Computed values

ωB97M-V//ωB97X-D3(BJ) gives gaseous InMe3(py) (name: trimethyl(pyridine)indium) a ΔE_relax (cation, neutral geometry → cation geometry) of -1.06 eV and an anion energy change on optimisation from the neutral molecule's geometry of -0.33 eV.
ωB97M-V//ωB97X-D3(BJ) gives gaseous RhCl(CO)3 (name: tricarbonylchlororhodium) a ΔE_relax (cation, neutral geometry → cation geometry) of -0.26 eV and an anion energy change on optimisation from the neutral molecule's geometry of -0.37 eV.
ωB97M-V//ωB97X-D3(BJ) predicts that gaseous Ta(NH2)3 (name: triamidotantalum) has a ΔE_relax (cation, neutral geometry → cation geometry) of -0.33 eV.
ωB97M-V//ωB97X-D3(BJ) gives gaseous TeMe(CF3) (name: methyl(trifluoromethyl)tellurium) a ΔE_relax (cation, neutral geometry → cation geometry) of -0.13 eV.
ωB97M-V//ωB97X-D3(BJ) predicts that gaseous ZrOCl2 (name: dichlorooxozirconium) has a ΔE_relax (cation, neutral geometry → cation geometry) of -0.79 eV and an anion energy change on optimisation from the neutral molecule's geometry of -0.16 eV.
ωB97M-V//ωB97X-D3(BJ) predicts that gaseous SiH3(hfac) (name: (hexafluoroacetylacetonato)silane) has a cation relaxation energy, E(relaxed) − E(at neutral geometry), for a cation in loosely bound fragments of -1.08 eV and an anion energy change on optimisation from the neutral molecule's geometry of -0.82 eV.
ωB97M-V//ωB97X-D3(BJ) gives gaseous In(CF3) (name: (trifluoromethyl)indium) a ΔE_relax (cation, neutral geometry → cation geometry) of -0.68 eV and an anion energy change on optimisation from the neutral molecule's geometry of -0.07 eV.
ωB97M-V//ωB97X-D3(BJ) gives gaseous BaH2 (name: barium dihydride) a cation relaxation energy (E_rearranged − E_neutral geometry) of -2.32 eV and an anion energy change on optimisation from the neutral molecule's geometry of -0.06 eV.
ωB97M-V//ωB97X-D3(BJ) gives gaseous GaFCl2 (name: dichlorofluorogallium) a ΔE_relax (cation, neutral geometry → cation geometry) of -0.64 eV and an anion energy change on optimisation from the neutral molecule's geometry of -1.40 eV.
ωB97M-V//ωB97X-D3(BJ) gives gaseous GeOBr (name: bromooxogermanium) (remark: spin-contaminated) a cation relaxation energy (E_rearranged − E_neutral geometry) of -1.51 eV.
ωB97M-V//ωB97X-D3(BJ) gives gaseous SnFBr2 (name: dibromofluorotin) a ΔE_relax (cation, neutral geometry → cation geometry) of -0.93 eV and an anion energy change on optimisation from the neutral molecule's geometry of -0.70 eV.
ωB97M-V//ωB97X-D3(BJ) predicts that gaseous Bi(SH) (name: (sulfanyl)bismuth) has a ΔE_relax (cation, neutral geometry → cation geometry) of -0.07 eV and an anion energy change on optimisation from the neutral molecule's geometry of -0.06 eV.
ωB97M-V//ωB97X-D3(BJ) gives gaseous Ru(allyl)I(CO)2 (name: (allyl)dicarbonyliodoruthenium) a ΔE_relax (cation, neutral geometry → cation geometry) of -0.17 eV and an anion energy change on optimisation from the neutral molecule's geometry of -0.53 eV.
ωB97M-V//ωB97X-D3(BJ) gives gaseous SnI2 (name: tin diiodide) a cation relaxation energy (E_rearranged − E_neutral geometry) of -0.31 eV and an anion energy change on optimisation from the neutral molecule's geometry of -0.27 eV.
ωB97M-V//ωB97X-D3(BJ) predicts that gaseous TiEtCl2 (name: dichloro(ethyl)titanium) has a ΔE_relax (cation, neutral geometry → cation geometry) of -0.25 eV and an anion relaxation energy, E(rearranged minimum) − E(neutral geometry) of -0.59 eV.
ωB97M-V//ωB97X-D3(BJ) predicts that gaseous Cu(acac)(NH3) (name: (acetylacetonato)(ammine)copper) has a ΔE_relax (cation, neutral geometry → cation geometry) of -0.50 eV.